Simulation summary

r2SCAN run on low-density a-InGaZnO4 (ρ = 5.53 g/cm³), In atom (neighbours O at 2.13, 2.17, 2.17, 2.21 and 2.35 Å; nearest metal Zn at 3.06 Å; 2.86 Å from the defect) at interstitial H (charge +1; as a hydroxyl; nearest metals In at 2.6 Å, In at 2.6 Å, In at 2.7 Å, Ga at 2.8 Å and Ga at 2.8 Å) (remark: such values missed their lab check, which had only other elements; a learned potential made the glass; includes a lasting rearrangement of the glass) finished: quadrupole coupling constant C_Q of ¹¹⁵In = 274 MHz, quadrupolar asymmetry = 0.49
HSE06 on r2SCAN geometries run on a-In–Ga–Zn–O with cation ratio In:Ga:Zn = 2:1:1, In atom (bonded to 5 O at 2.09 to 2.16 Å), defect-free, quenched sample 7 (remark: such values missed their lab check, which had only other elements; a learned potential made the glass) finished: quadrupole coupling constant C_Q of ¹¹⁵In = 185 MHz
HSE06 on r2SCAN geometries run on amorphous-phase In2O3, In atom (bonded to 5 O; 2.96 Å from the defect) at an O vacancy holding one H (charge +1; as H on metal; the missing O was bonded to 4 In; nearest metals In at 2.0 Å, In at 2.5 Å, In at 2.6 Å, In at 3.0 Å and In at 3.7 Å) (remark: such values missed their lab check, which had only other elements; a learned potential made the glass) finished: quadrupole coupling constant C_Q of ¹¹⁵In = 321 MHz
r2SCAN with semicore states run on a-In–Ga–Zn–O with cation ratio In:Ga:Zn = 4:1:1, In atom (bonded to 5 O at 2.05 to 2.19 Å) (the higher in coupling of 2 such), defect-free, quenched sample 4 (remark: such values missed their lab check, which had only other elements; a learned potential made the glass) finished: quadrupole coupling constant C_Q of ¹¹⁵In = 115 MHz
r2SCAN run on a-In–Ga–Zn–O with cation ratio In:Ga:Zn = 3:1:2, In atom (bonded to 5 O; 3.64 Å from the defect) at interstitial H (charge -1; as H on metal; nearest metals Ga at 1.8 Å, In at 1.8 Å, Zn at 2.9 Å, In at 3.0 Å and In at 3.3 Å) (remark: such values missed their lab check, which had only other elements; a learned potential made the glass; usually not the lowest form at this charge) finished: quadrupole coupling constant C_Q of ¹¹⁵In = 292 MHz, quadrupolar asymmetry = 0.10
r2SCAN run on amorphous In-Ga-Zn oxide (In:Ga:Zn = 4:2:3), In atom (bonded to 4 O; to 5 O without the defect; 2.22 Å from the defect) at an O vacancy (charge +2; the missing O was bonded to 1 In, 1 Ga and 1 Zn; nearest metals Zn at 2.2 Å, In at 2.2 Å, Ga at 2.3 Å, Zn at 3.3 Å and In at 3.4 Å) (remark: such values missed their lab check, which had only other elements; a learned potential made the glass) finished: quadrupole coupling constant C_Q of ¹¹⁵In = 276 MHz, quadrupolar asymmetry = 0.43
HSE06 on r2SCAN geometries run on amorphous In-Ga-Zn oxide (In:Ga:Zn = 5:1:6), In atom (bonded to 6 O; 3.91 Å from the defect) at an O vacancy (charge +2; the missing O was bonded to 1 In and 3 Zn; nearest metals Zn at 2.0 Å, In at 2.3 Å, Zn at 2.4 Å, Zn at 2.5 Å and In at 3.6 Å) (remark: such values missed their lab check, which had only other elements; a learned potential made the glass; the sign means little, as η is near 1) finished: quadrupole coupling constant C_Q of ¹¹⁵In = -183 MHz
LAK on r2SCAN geometries run on a-In–Ga–Zn–O with cation ratio In:Ga:Zn = 1:3:2, In atom (bonded to 4 O; to 5 O without the defect; 3.36 Å from the defect) at an O vacancy (charge +2; the missing O was bonded to 1 In, 1 Ga and 1 Zn; nearest metals In at 2.4 Å, Zn at 2.4 Å, Ga at 3.2 Å, Ga at 3.3 Å and In at 3.4 Å) (remark: such values missed their lab check, which had only other elements; a learned potential made the glass; includes a lasting rearrangement of the glass) finished: quadrupole coupling constant C_Q of ¹¹⁵In = -261 MHz